Computed values

Within PBEsol on HSE06 geometries, the (Ca_Y + Si_Y) complex in C-type yttrium(III) oxide (charge -1, spin 1/2, on the Y site with 6 O at a mean 2.28 Å and the Y site with 6 O at a mean 2.28 Å, about C1 symmetry, nucleus: Ca with 6 O at 2.27 to 2.71 Å, part of the defect, 6.62 Å from the atom with the most spin) (remark: this charge is never the stable one) is found to have a quadrupole coupling eQVzz/h of ⁴³Ca of 3.80 MHz and a net spin on the atom (in its Voronoi cell) of 0.001 electrons.

Within r2SCAN on HSE06 geometries, the (S_O + Sr_Hf) complex in m-hafnium dioxide (charge +1, spin 1/2, on the O site with 3 Hf at a mean 2.08 Å, about C1 symmetry, nucleus: Hf with 6 O at 2.02 to 2.21 Å and 1 S at 2.49 Å, 2.49 Å from the atom with the most spin) (remark: this charge is never the stable one; the isotropic part lacks core polarization) is found to have an isotropic ¹⁷⁷Hf hyperfine coupling a of -13.5 MHz and an axial ¹⁷⁷Hf hyperfine coupling b (A∥ = a + 2b) of -0.79 MHz.